Calculated properties

LiAgAu$_{2}$ intermetallic (space group F222) by MACE-MPA-0 (machine-learned potential) -> energy of mixing from LiAg3 and LiAu3 in the I4/mmm structure -33.48 meV/atom